Simulation summary

1. SrCa6Pb (P4/mmm): SevenNet-0 (machine-learned potential) bulk modulus K 18 GPa